DFT results

Task: estimate the DFT-r2SCAN result for KNaCaNbAs3 [Pnma].
Answer: rigidity modulus 18 GPa and Young's modulus 47 GPa

Q: What does DFT-r2SCAN give for Zr3Zn [Pm-3n]?
A: The rigidity modulus is 54 GPa and the Young's modulus is 138 GPa.

Task: estimate the DFT-r2SCAN result for NbNi₄IrCuTe₂ [I4̄m2].
Answer: rigidity modulus 44 GPa and Young's modulus 117 GPa

Task: estimate the DFT-r2SCAN result for RhPtSb₂ [P3̄m1].
Answer: rigidity modulus 46 GPa and Young's modulus 125 GPa

Q: What does DFT-r2SCAN give for LiVW₃S₈ [P6₃/mmc]?
A: The rigidity modulus is 36 GPa and the Young's modulus is 88 GPa.

Q: What does DFT-r2SCAN give for LaHf₂N₃ [P6₃/mmc]?
A: The rigidity modulus is 142 GPa and the Young's modulus is 344 GPa.

Q: What does DFT-r2SCAN give for Sc₂Al₂Si₃ [R3̄m]?
A: The rigidity modulus is 46 GPa and the Young's modulus is 115 GPa.

Q: What does r²SCAN+rVV10 give for Sr₄SiTeS [I2₁2₁2₁]?
A: The rigidity modulus is 19 GPa and the Young's modulus is 48 GPa.

Task: estimate the r²SCAN+rVV10 result for Ga₂TeSe [P6̄m2].
Answer: rigidity modulus 18 GPa and Young's modulus 45 GPa

Task: estimate the DFT-r2SCAN result for Ti₄TaW₅N₁₀ [Cm].
Answer: rigidity modulus 256 GPa and Young's modulus 620 GPa

Q: What does r²SCAN+rVV10 give for In₄Se₃S₃ [P3m1]?
A: The rigidity modulus is 17 GPa and the Young's modulus is 45 GPa.

Task: estimate the DFT-r2SCAN result for BaCa₆Bi₂SiO₆ [Cmcm].
Answer: rigidity modulus 32 GPa and Young's modulus 79 GPa

Q: What does DFT-r2SCAN give for BaRh₈Ga₆Bi₂ [P4/mmm]?
A: The rigidity modulus is 49 GPa and the Young's modulus is 128 GPa.

Task: estimate the DFT-r2SCAN result for SrCe(AsO₄)₂ [I4̄m2].
Answer: rigidity modulus 41 GPa and Young's modulus 109 GPa

Q: What does DFT-r2SCAN give for CaNi₈Zn₄ [I4/mmm]?
A: The rigidity modulus is 58 GPa and the Young's modulus is 153 GPa.

Task: estimate the r²SCAN+rVV10 result for PbTiGeO6 [P21/c].
Answer: rigidity modulus 82 GPa and Young's modulus 215 GPa

Task: estimate the DFT-r2SCAN result for Mo₄PdAuN₂ [P3̄m1].
Answer: rigidity modulus 75 GPa and Young's modulus 205 GPa

Q: What does DFT (LDA) give for Ni₅Zn₈ [I4̄3m]?
A: The rigidity modulus is 59 GPa and the Young's modulus is 160 GPa.

Q: What does DFT (LDA) give for WMoRe₂ [Fm3̄m]?
A: The rigidity modulus is 139 GPa and the Young's modulus is 368 GPa.

Q: What does DFT-r2SCAN give for L21 Co₂ZnGe?
A: The rigidity modulus is 84 GPa and the Young's modulus is 219 GPa.

Q: What does DFT-r2SCAN give for Ti₂FeHg₂ [I4/mmm]?
A: The rigidity modulus is 35 GPa and the Young's modulus is 96 GPa.

Q: What does DFT-r2SCAN give for Mg₁₆O₁₅ [Pmmm]?
A: The rigidity modulus is 60 GPa and the Young's modulus is 143 GPa.

Task: estimate the DFT-r2SCAN result for HfTaMo₂C₄ [Pnnm].
Answer: rigidity modulus 196 GPa and Young's modulus 488 GPa

Task: estimate the r²SCAN+U result for Fe₂GaV₃O₁₂ [Cmcm].
Answer: rigidity modulus 59 GPa and Young's modulus 148 GPa

Task: estimate the DFT-r2SCAN result for MoIr2 [P21/m].
Answer: rigidity modulus 206 GPa and Young's modulus 518 GPa

Task: estimate the r²SCAN+U result for Sr₂V₃O₉ [Cc].
Answer: rigidity modulus 40 GPa and Young's modulus 104 GPa

Q: What does DFT-r2SCAN give for Ni₄TiGe₃O₁₂ [R3̄]?
A: The rigidity modulus is 98 GPa and the Young's modulus is 256 GPa.

Q: What does DFT-r2SCAN give for Hf₂TiSi₂ [P4/mbm]?
A: The rigidity modulus is 107 GPa and the Young's modulus is 261 GPa.

Q: What does DFT-r2SCAN give for NiAg₆Au₁₇ [Immm]?
A: The rigidity modulus is 26 GPa and the Young's modulus is 73 GPa.

Q: What does DFT-r2SCAN give for V₂Mo₂O₁₁ [P2₁/m]?
A: The rigidity modulus is 37 GPa and the Young's modulus is 88 GPa.

Task: estimate the r²SCAN+rVV10 result for Sr2YS3 [P63/mmc].
Answer: rigidity modulus 42 GPa and Young's modulus 105 GPa

Task: estimate the DFT-r2SCAN result for GaTi₂₁O₁₁ [R3m].
Answer: rigidity modulus 119 GPa and Young's modulus 296 GPa